DFT results

[EAM (force field)] Fe2Ni3 [C2/m], (100) surface, 10.8 Å film: surface energy per unit area = 1.72 J m⁻²
[LDA] Y2Sc2AlN5 [Cm] (remark: doubtful: it includes the strain energy of another functional's geometry): enthalpy of formation = -1.92 eV/atom
[PBE] orthorhombic O4TaW(010) [Cmmm, no. 65], 10.6 Å film: surface energy per unit area = 1.37 J m⁻²
[AM05] trigonal Cd4S3Se(11-20) [P3m1, no. 156], 10.6 Å film: ionization potential (IP) = 5.92 eV
[PBE] trigonal Mo3S4Te4Ti [P3m1, no. 156], neutral Te(S) center (site 1 of 4), 36-atom cell, from the pure elements (remark: doubtful: it includes the strain energy of another functional's geometry): E_f = 0.97 eV
[PBE] AlN [Fm-3m]: average electronic part of the relative permittivity = 5.131 [measured: AlN (P63mc): electronic permittivity 4.6]
[SCAN] rhombohedral AsMg6Sb3 [R-3m, no. 166]: enthalpy of formation = -0.36 eV/atom
[PBEsol] orthorhombic NbSi4Ti [F222, no. 22]: enthalpy of formation = -0.67 eV/atom